RPBE run on NaSc2Ti4Nb4N11 (P-3m1), (0001) surface, slab: large finished: ΔE_O (RPBE) = 1.77 eV
RPBE run on LiPd4GeSi (P4/mmm), (001) surface finished: ΔE_O (RPBE) = 0.06 eV, adsorption energy of CO calculated with the RPBE functional = -0.61 eV, RPBE adsorption energy of O relative to that of CO = 0.67 eV
RPBE run on NaNi34Zn23GaGe5 (Cmmm), (001) surface finished: ΔE_O (RPBE) = 0.38 eV, adsorption energy of CO calculated with the RPBE functional = -1.32 eV, RPBE adsorption energy of O relative to that of CO = 1.70 eV
RPBE run on 2H-NbS2 (P63/mmc), (0001) surface finished: ΔE_O (RPBE) = 2.10 eV